Crystal & Symmetry & System & Theory & Zero-phonon line for hole capture in charge state 0 [eV] & E$_{rel}$ (h⁺ capture at q = 0) [eV] & Average phonon energy ⟨ħω⟩ for hole trapping at a defect of charge 0 [meV] & Lower-bound Huang-Rhys factor for capture of a hole by the defect with charge 0 & Classical hole capture barrier from the configuration coordinate diagram (initial charge 0) [eV] & Photoluminescence linewidth at 300 K for recombination of a valence-band hole with the defect in charge state 0 [eV] \\
\hline
InAl$_3$P$_4$ & P-43m & molybdenum substituting for aluminum (MoAl), ordered phase of the alloy & r2SCAN with HSE06 band edges & 1.38 & 0.21 & 38 & 5.4 & 1.66 & 0.26 \\